Simulation summary

| crystal | space group | case | method | remark | result |
|---|---|---|---|---|---|
| cobalt | P63/mmc | O in an interstitial position, ferromagnetic, under 1 bar of O2, if no compound forms | r2SCAN on rescaled RPBE geometries | the same calculation in RPBE missed its lab check on heats of solution; this functional tends to overestimate metals' moments | common logarithm of the equilibrium O-to-host atom ratio in solid solution at 400 °C -2.3; common logarithm of the equilibrium O-to-host atom ratio in solid solution at 800 °C -3.1 |
| TiN | Fm-3m | interstitial O, under 1 bar of O2, if no compound forms | RPBE on rescaled r2SCAN geometries | not checked against measurements | common logarithm of the equilibrium O-to-host atom ratio in solid solution at 100 °C -37.5; common logarithm of the equilibrium O-to-host atom ratio in solid solution at 400 °C -23.1; common logarithm of the equilibrium O-to-host atom ratio in solid solution at 800 °C -16.3 |
| ruthenium | P63/mmc | O bound to a monovacancy, vacancies in equilibrium, under 1 bar each of H2O and H2, if no compound forms | r2SCAN+rVV10 on rescaled r2SCAN geometries | not checked against measurements | common logarithm of the equilibrium O-to-host atom ratio in solid solution at 100 °C -52.2; common logarithm of the equilibrium O-to-host atom ratio in solid solution at 400 °C -29.8; common logarithm of the equilibrium O-to-host atom ratio in solid solution at 800 °C -19.2 |
| hafnium | P63/mmc | O in an interstitial position, under 1 bar of O2, if no compound forms | RPBE on rescaled r2SCAN geometries | the same calculation in r2SCAN missed its lab check on heats of solution; beyond the dilute limit, so only a formal value | common logarithm of the equilibrium O-to-host atom ratio in solid solution at 100 °C 62.5; common logarithm of the equilibrium O-to-host atom ratio in solid solution at 400 °C 32.6; common logarithm of the equilibrium O-to-host atom ratio in solid solution at 800 °C 18.8 |
| Ti2AlC | P63/mmc | interstitial O, under 1 bar of O2, if no compound forms | PBEsol on rescaled r2SCAN geometries | not checked against measurements; beyond the dilute limit, so only a formal value | common logarithm of the equilibrium O-to-host atom ratio in solid solution at 100 °C 47.2; common logarithm of the equilibrium O-to-host atom ratio in solid solution at 400 °C 23.9; common logarithm of the equilibrium O-to-host atom ratio in solid solution at 800 °C 13.1 |